First-principles data

Compound, Space group, System, Functional, Remark, Result
monoclinic HfO2, #14, "N_i, charge +2, spin 1/2, about C1 symmetry, nucleus: O with 1 N at 1.36 Å and 3 Hf at 2.24 to 2.42 Å, 1.36 Å from the atom with the most spin", HSE06, -, p-orbital spin population in the atom's PAW sphere 0.081 electrons
monoclinic ZnGaInO4, #10, "Zn_Ga-N_O associate, Ga and Zn ordered in rows, charge +1, spin 1/2, on the O site with 2 Ga and 2 Zn at a mean 1.99 Å, about Cs symmetry, nucleus: N with 1 O at 1.35 Å, 1 Ga at 1.88 Å and 2 Zn at 2.18 to 2.20 Å, part of the defect and with the most spin", HSE06, this charge is never the stable one, p-orbital spin population in the atom's PAW sphere 0.363 electrons
low quartz (SiO2), -, "Fe_Si, charge +1, spin 3/2, about C2 symmetry, nucleus: O with 1 Si at 1.66 Å and 1 Fe at 1.69 Å, 1.69 Å from the atom with the most spin, mean of 2 alike", HSE06, -, p-orbital spin population in the atom's PAW sphere 0.100 electrons
baddeleyite (ZrO2), -, "As_O, charge 0, spin 1/2, on the O site with 3 Zr at a mean 2.09 Å, about C1 symmetry, nucleus: O with 3 Zr at 2.03 to 2.29 Å, 2.62 Å from the atom with the most spin", HSE06, this charge is never the stable one, p-orbital spin population in the atom's PAW sphere 0.058 electrons
beta-Si3N4, P63/m, "Sb on N's site, charge -3, spin 1/2, on the N site with 3 Si at a mean 1.74 Å, about C1 symmetry, nucleus: N with 3 Si at 1.71 to 1.78 Å, 4.25 Å from the atom with the most spin", HSE06, this charge is never the stable one, p-orbital spin population in the atom's PAW sphere 0.022 electrons
rutile TiO2, -, "Ga_Ti, charge +1, spin 1, about Cs symmetry, nucleus: Ti with 6 O at 1.84 to 2.13 Å, 2.13 Å from the atom with the most spin, mean of 2 alike", HSE06, -, p-orbital spin population in the atom's PAW sphere -0.003 electrons; d-orbital spin population in the atom's PAW sphere -0.019 electrons
wurtzite AlN, -, "O_N, charge 0, spin 1/2, about Cs symmetry, nucleus: N with 4 Al at 1.87 to 1.89 Å, 1.89 Å from the atom with the most spin, mean of 4 alike", HSE06, this charge is never the stable one, p-orbital spin population in the atom's PAW sphere 0.021 electrons
sapphire (Al2O3), -, "In_Al, charge +1, spin 1/2, about C1 symmetry, nucleus: O with 4 Al at 1.89 to 2.10 Å, 2.39 Å from the atom with the most spin", HSE06, -, p-orbital spin population in the atom's PAW sphere 0.302 electrons
Si2N2O, Cmc21, "C on N's site next to a vacancy of O, charge +2, spin 1/2, about C1 symmetry, nucleus: O with 2 Si at 1.62 Å, 2.81 Å from the atom with the most spin", HSE06, -, p-orbital spin population in the atom's PAW sphere 0.015 electrons